Simulation summary

[B1WC] tin disulfide (Fd3̄m) (remark: doubtful: it includes the strain energy of another functional's geometry): energy relative to the 1T phase = 2.29 meV per atom